| Crystal | Symmetry | System | Theory | Remark | Result |
|---|---|---|---|---|---|
| CaZrPd2 | Fm-3m | - | DFT-r2SCAN | - | area-weighted mean surface energy from the Wulff construction 0.901 J m-2; fraction of the Wulff shape covered by the predominant {hkl} family 99 %; equilibrium crystal shape (ECS) flatness 1; elongation of the crystal's equilibrium form 1; sphericity of the equilibrium crystal shape 0.91; 5 nm particle formation energy -0.411 eV per atom |
| Hf4BN2 | #166 | face: (1 0 7) | DFT-r2SCAN | - | area-weighted mean surface energy from the Wulff construction 1.758 J m-2; fraction of the Wulff shape covered by the predominant {hkl} family 90 %; equilibrium crystal shape (ECS) flatness 1; elongation of the crystal's equilibrium form 1.09; sphericity of the equilibrium crystal shape 0.84; 5 nm particle formation energy -1.100 eV per atom |
| CuNiPdO4 | #91 | - | DFT-r2SCAN | - | area-weighted mean surface energy from the Wulff construction 1.099 J m-2; equilibrium crystal shape (ECS) flatness 1.02; elongation of the crystal's equilibrium form 1; sphericity of the equilibrium crystal shape 0.92; 5 nm particle formation energy -0.693 eV per atom |
| PbSi3 | P-4m2 | face: (0 0 1) | DFT-r2SCAN | with most of the surface rearranged | area-weighted mean surface energy from the Wulff construction 0.70 J m-2; fraction of the Wulff shape covered by the predominant {hkl} family 63 %; equilibrium crystal shape (ECS) flatness 1.09; elongation of the crystal's equilibrium form 1; sphericity of the equilibrium crystal shape 0.94; 5 nm particle formation energy 0.421 eV per atom |
| YTaC2 | #62 | - | DFT-r2SCAN | - | area-weighted mean surface energy from the Wulff construction 2.019 J m-2; fraction of the Wulff shape covered by the predominant {hkl} family 29 %; equilibrium crystal shape (ECS) flatness 1.02; elongation of the crystal's equilibrium form 1.29; sphericity of the equilibrium crystal shape 0.94; 5 nm particle formation energy -0.376 eV per atom |
| Hf2ZrN2 | R-3m | - | DFT (LDA) | - | area-weighted mean surface energy from the Wulff construction 1.95 J m-2; fraction of the Wulff shape covered by the predominant {hkl} family 88 %; equilibrium crystal shape (ECS) flatness 1; elongation of the crystal's equilibrium form 1.07; sphericity of the equilibrium crystal shape 0.84; 5 nm particle formation energy -1.519 eV per atom |
| C40 NbSi2 | - | - | DFT-r2SCAN | - | area-weighted mean surface energy from the Wulff construction 2.007 J m-2; equilibrium crystal shape (ECS) flatness 1; elongation of the crystal's equilibrium form 1.09; sphericity of the equilibrium crystal shape 0.95; 5 nm particle formation energy -0.305 eV per atom |
| CaCu6Ge2 | #139 | - | r²SCAN+rVV10 | - | area-weighted mean surface energy from the Wulff construction 1.45 J m-2; fraction of the Wulff shape covered by the predominant {hkl} family 23 %; equilibrium crystal shape (ECS) flatness 1.177; elongation of the crystal's equilibrium form 1; sphericity of the equilibrium crystal shape 0.97; 5 nm particle formation energy -0.020 eV per atom |
| CuBe2GaTe4 | #82 | - | r²SCAN+rVV10 | - | area-weighted mean surface energy from the Wulff construction 0.576 J m-2; elongation of the crystal's equilibrium form 1; sphericity of the equilibrium crystal shape 0.89; 5 nm particle formation energy -0.259 eV per atom |
| HgNi2Se3 | #164 | - | r²SCAN+rVV10 | with most of the surface rearranged | area-weighted mean surface energy from the Wulff construction 0.732 J m-2; fraction of the Wulff shape covered by the predominant {hkl} family 35 %; equilibrium crystal shape (ECS) flatness 1.88; elongation of the crystal's equilibrium form 1; sphericity of the equilibrium crystal shape 0.88; 5 nm particle formation energy -0.236 eV per atom |
| Fe2Ir | I4/mmm | - | DFT-r2SCAN | - | area-weighted mean surface energy from the Wulff construction 2.604 J m-2; equilibrium crystal shape (ECS) flatness 1; elongation of the crystal's equilibrium form 1; sphericity of the equilibrium crystal shape 0.96; 5 nm particle formation energy 0.097 eV per atom |
| Ti6Al2C | #164 | - | DFT-r2SCAN | - | area-weighted mean surface energy from the Wulff construction 2.00 J m-2; fraction of the Wulff shape covered by the predominant {hkl} family 31.7 %; equilibrium crystal shape (ECS) flatness 1; elongation of the crystal's equilibrium form 1.06; sphericity of the equilibrium crystal shape 0.94; 5 nm particle formation energy -0.230 eV per atom |